PBEsol gives TaRuCo2(100) (I4/mmm) (9.2-Å-thick slab) a γ_surf of 3.3 J m⁻².
SevenNet-l3i5 (machine-learned potential) predicts that neutral Te(Na) in Rb5NaO2Te (P4/mmm) (36-atom host supercell, chemical potentials taken from the elemental phases) has a formation energy of -0.5 eV.
vdW-DF-cx gives the (10-10) surface of Mg2Ag3In (P-3m1) (8.1 Å film) an E_vac − E_F of 3.6 eV.
r2SCAN+SOC gives Pd(Ag) in SrAgSi (I-4m2) (1 in every 10 substituted) (remark: doubtful: it includes the strain energy of another functional's geometry) a substitution energy E_sub of -0.9 eV.
LDA gives Ca substituting for Sr in Sr2PtNSb (P4/mmm) (1 in 12) a mean density of states in a window of roughly ±0.4 eV centred on E_F of 0.303 states/eV per atom.
LAK gives LaYCu4Si4 (Cmmm) (remark: doubtful: it includes the strain energy of another functional's geometry) an enthalpy of mixing ΔH_mix from the I4/mmm end members YCu2Si2 and LaCu2Si2 of 12.49 meV per atom.
MACE-MPA-0 (machine-learned potential) predicts that Mo2Pt4Ni3 (C2/m) has a bulk elastic modulus of 274 GPa.
PBEsol gives SrTiF6(11-20) (R-3m) (14.3-Å-thick slab) (remark: doubtful: this method may have relaxed the cell to another structure than the given one) a γ_surf of 0.1 J m⁻².
PBEsol predicts that BaVSn2F8 (P-1) has a ΔE_f of -2.7 eV/atom.
PBEsol gives Te(Se) in a sheet of CoSe (1 in every 18 substituted) (remark: doubtful) an E_vac − E_F of 4.4 eV.
PBEsol predicts that BaIn2Te4(100) (I422) (8.5-Å-thick slab) has a γ_surf of 0.2 J m⁻².
r2SCAN+D3(BJ) gives InSnBi (F-43m) (remark: doubtful) a mean density of states in a window of roughly ±0.4 eV centred on E_F of 0.290 states/eV per atom.
r2SCAN+SOC gives Ba2Zn3In4Sn (P-4m2) a mean density of states in a window of roughly ±0.4 eV centred on E_F of 0.368 states/eV per atom.
r2SCAN+SOC gives Ca3Ir4Sn4 (I-43m) (remark: doubtful: it includes the strain energy of another functional's geometry) a ΔE_f of -0.5 eV/atom.
PBEsol gives Ge substituting for Ga (next to 1 As and 3 Sb) in In5Ga2AsSb6 (Cm) (1 in 6) (remark: doubtful) a substitution energy E_sub of 0.7 eV.
HSE06 gives the (100) surface of MgMnPd6 (I4mm) (9.7 Å film) a computed energy band gap of 0.0 eV.
PBEsol predicts that a thin (10-10)-oriented layer of La3Pt2NiSn3 (roughly 13 angstroms thick, using the ordered phase's crystallographic axes, outermost lanthanum atoms replaced by lutetium) has an E_vac − E_F of 3.8 eV.
PBEsol gives C(N) (site 2 of 6) in Ga2AlN3 (P3m1) (C doping level: 16.7%) (remark: doubtful) a net spin magnetisation per cell of 0.210 μ_B and a largest atomic spin magnetic moment of 0.094 μ_B.
PBEsol gives Co2Ni3(110) (I4/mmm) (5.2-Å-thick slab) an E_vac − E_F of 5.0 eV.
r2SCAN gives O(S) (3-fold site) in SnGe4S2Te3 (Cm) (1 in every 6 substituted) (remark: doubtful: the cells may differ in a second way, such as a distortion that only some of them made, so their differences needn't come from the stated change) a substitution energy E_sub of -1.7 eV.
r2SCAN predicts that Fe(V) (site 1 of 2) in V5MoSi2 (P-4m2) (1 in every 20 substituted) has a substitution energy E_sub of 0.4 eV.
LDA gives Li4SrAs2(11-20) (R-3m) (10.9-Å-thick slab) a γ_surf of 0.9 J m⁻².
HSE06 predicts that TiTaMo4(010) (Cmmm) (14.3-Å-thick slab) has a computed energy band gap of 0.0 eV.
r2SCAN+SOC predicts that W(Al) in B2 RuAl (1 in every 16 substituted) has a substitution energy E_sub of 0.3 eV.